Calculated properties

A Mn atom occupying a Zr lattice site in monoclinic zirconium(IV) oxide was studied in r2SCAN with HSE06 band edges (remark: the carriers may be the host's own; a charge may not be stable; this method missed its lab check), where its upper limit of the stable charge-state range equals 2 e.

A H atom occupying an O lattice site in ordered Hf0.5Zr0.5O2 (space group Cmmm, orthorhombic) (Wyckoff 4g, CN = 1 (Hf) + 2 (Zr), ⟨d⟩ = 2.10 Å) was studied in r2SCAN with HSE06 band edges (remark: the carriers may be the host's own; a further charge may be stable; this method missed its lab check), where its upper limit of the stable charge-state range equals 1 e and its lowest stable charge state q equals 0.00 e.

P on Ti's site in anatase TiO2 (space group I41/amd) was studied in HSE06 (remark: this method missed its lab check), where its upper limit of the stable charge-state range equals 1 e and its lowest stable charge state q equals 0.00 e.

Within DD-RSH-CAM, Ba on Al's site in zinc-blende AlAs (space group F-43m) (remark: this method missed its lab check) is found to have an upper limit of the stable charge-state range of 1 e and a lowest stable charge state q of -1 e.

An interstitial Ru atom in ordered Sc0.125Al0.875N (space group Cm, monoclinic) (ordered alloy) was studied in HSE06 (remark: a lower state may be missing; this method missed its lab check), where its upper limit of the stable charge-state range equals 3 e and its lowest stable charge state q equals -2 e.

Within r2SCAN with HSE06 band edges, As on Al's site in YAG (Y3Al5O12) (space group Ia-3d) (on the 16a site with 6 O neighbours at a mean 1.92 Å) (remark: a further charge may be stable) is found to have an upper limit of the stable charge-state range of 2 e and a lowest stable charge state q of 0.00 e.

A H atom occupying a P lattice site in 3C-gallium monophosphide was studied in HSE06, where its upper limit of the stable charge-state range equals 2 e and its lowest stable charge state q equals -2 e.

A Rh atom occupying a Ga lattice site in IGZO (space group R3m, rhombohedral) was studied in HSE06 (remark: a charge may not be stable), where its upper limit of the stable charge-state range equals 2 e.